Simulation summary

When ordered In0.5Ga0.5N [P4/mmm] (at 20 GPa) is calculated with PBEsol, the a is 3.077 Å, the cell length c is 4.344 Å, the density ρ is 8.584 g/cm3, the average nearest-neighbour interatomic distance is 2.172 Å, the shortest N nearest-neighbour distance is 2.172 Å and the longest N–neighbour distance in the first coordination sphere is 2.175 Å.